Calculated properties

1. HgCN2 (I-42d): r²SCAN (remark: without LO-TO splitting) highest Γ-point phonon frequency 2040 cm-1
2. MgLa3Y2 (P4/mmm), -0.75% uniaxial deformation along [110]: MACE-MPA-0 (machine-learned potential) (remark: without LO-TO splitting) highest Γ-point phonon frequency 185 cm-1
3. Ag2CdGeS3Se (Cm): HSE06 density ρ 4.972 g cm⁻³, nearest-neighbor distance averaged over all atoms 2.373 Å, lattice constant a 8.098 Å, b-axis length 7.988 Å, unit-cell edge length c 7.170 Å, lattice parameter β (conventional cell) 124.0 °
4. TiN (P-6m2): r2SCAN+SOC (remark: doubtful) magnetic moment per atom 0.36 μ_B/atom